Calculated properties

Q: What does HSE06 give for tetragonal Li₂LaPrO₂Se₂ (space group P4mm) (remark: 4f levels left out)?
A: The computed Eg^dir is 3.61 eV.

Task: estimate the HSE06 result for normal spinel MgAl₂O₄.
Answer: computed Eg^dir 7.19 eV and computed fundamental gap including spin–orbit effects 7.17 eV

Task: estimate the HSE06 result for C9H9N3O6RbS2V (space group P-1).
Answer: computed Eg^dir 2.71 eV and computed fundamental gap including spin–orbit effects 2.71 eV

Task: estimate the HSE06 result for K2IrH2F8 (space group P21/c).
Answer: computed Eg^dir 2.44 eV

Task: estimate the HSE06 result for trigonal Cs₃Pm(PO₄)₂ (space group P3̄m1) (remark: 4f levels left out).
Answer: computed Eg^dir 6.51 eV

Q: What does HSE06 give for monoclinic Cs₇Fe₄Te₈ (space group Cc)?
A: The computed Eg^dir is 1.51 eV and the computed fundamental gap including spin–orbit effects is 1.41 eV.

Q: What does HSE06 give for Bi6CrO12 (space group R-3)?
A: The computed Eg^dir is 1.39 eV, the computed fundamental gap including spin–orbit effects is 1.00 eV and the computed spin-orbit-corrected direct band-gap energy is 1.36 eV.

Q: What does HSE06 give for rhombohedral CaTi₄(AsO₄)₆ (space group R3̄)?
A: The computed Eg^dir is 4.87 eV and the computed fundamental gap including spin–orbit effects is 4.86 eV.